Compound & Case & Functional & Remark & Free-surface segregation energy from a substitutional site in bulk NiSi (negative if bound) (solute on the NiSi fracture surface) [eV] \\
\hline
Sb substituting for Si at the coincidence interface of Pnma NiSi(010) with two sheets of graphene & 1 solute per 1.13 nm², 4:21 surface-cell coincidence, twist 12.6°, graphene strain 2.4% and 1% & r2SCAN+rVV10 & not checked against measurements; an idealized interface, with no sites tried inside the graphene & -2.42 \\